Calculated properties

DFT-r2SCAN predicts that the (110) Nb8Ta surface [I4/mmm, No. 139] (remark: on (110), with the saddle 0.51 eV below the gas) has a dissociative adsorption barrier of gas-phase H2O (r2SCAN) of 0.00 eV.